First-principles data

r²SCAN gives MnRu4AlB2 (P-6m2) a crystallographic density Dx of 8.77 g/cm^3, a ΔE vs. competing phases of 189 meV atom⁻¹, a cohesive energy (E_coh) of 5.78 eV/atom and a density of states at the Fermi energy of 0.65 per eV per atom.
r²SCAN+U+rVV10 gives PbTiO2 (Pca21) a crystallographic density Dx of 7.52 g/cm^3, a ΔE vs. competing phases of 76 meV atom⁻¹ and a density of states at the Fermi energy of 0.27 per eV per atom.
r²SCAN predicts that the MnFe2(103) surface (I4/mmm) has an E_surf of 2.28 J/m2.
r²SCAN gives V6RuTl (Pm-3) a crystallographic density Dx of 8.90 g/cm^3, a ΔE vs. competing phases of 208 meV atom⁻¹, a cohesive energy (E_coh) of 4.54 eV/atom and a density of states at the Fermi energy of 0.98 per eV per atom.
r²SCAN+rVV10 gives Ni3InP5 (P4/mbm) a net spin moment of 0.00 Bohr magnetons per atom.
HSE06 gives Pd3TiO5 (Cmmm) a computed lowest direct bandgap of 1.32 eV, a computed electronic band gap Eg with SOC included of 1.08 eV, a crystallographic density Dx of 6.95 g/cm^3 and a ΔE vs. competing phases of 134 meV atom⁻¹.
r²SCAN+rVV10 gives Y2PtP2S (P4/nmm) a crystallographic density Dx of 6.55 g/cm^3, a ΔE vs. competing phases of 247 meV atom⁻¹, a cohesive energy (E_coh) of 5.65 eV/atom and a density of states at the Fermi energy of 0.27 per eV per atom.
r²SCAN predicts that the (001) surface of TaNb4Fe4P4 (I4/m) has an E_surf of 2.42 J/m2.
r²SCAN predicts that V6InSn (P4/mmm) has a G-modulus of 54 GPa and an E of 143 GPa.
diffusion Monte Carlo on cohesion (with LDA's fixed nodes) gives Al5B3C6 (Cm) a DMC cohesive energy of 5.88 eV/atom.
r²SCAN gives CrS (chromium monosulfide) (P42/mmc) a ΔHf of -0.79 eV/atom. Experiment gives CrS (α) a formation enthalpy of -155.65 kJ/mol (298 K).
r²SCAN+rVV10 predicts that Sn2SiO4 (C2) has a net spin moment of 0.00 Bohr magnetons per atom.
r²SCAN gives YAg3PdO4 (P1) a ΔHf of -1.21 eV/atom.
r²SCAN+U gives ZnCo2HfO6 (C2/m) an average volume per atom of 12.2 Å^3/atom.
r²SCAN predicts that Ba2Y2S5 (P-1) has an average volume per atom of 29.3 Å^3/atom.
r²SCAN predicts that ScAg2Sn (Fm-3m) has a ΔHf of -0.26 eV/atom.